Be (P63/mmc), +0.8% biaxial strain in the (0001) plane by DFT-PBEsol -> lowest Γ-point phonon frequency excluding acoustic modes (imaginary reported as negative) 469.9 1/cm
LiNbO₂ (P6₃/mmc) by DFT (LDA) -> lowest Γ-point phonon frequency excluding acoustic modes (imaginary reported as negative) 77.56 1/cm
H4MnO2Br2 (C2/m), +3% uniaxial strain along [010], other dimensions held by DFT-PBEsol (remark: not the ground state) -> total magnetic moment per atom 0.56 μ_B/atom
TlCl (Cmcm), +1% biaxial strain in the (100) plane by GLLB-SC -> computed minimum vertical band gap 4.075 eV [measured: unstrained TlCl (Pm-3m): smallest direct gap 3.42 eV]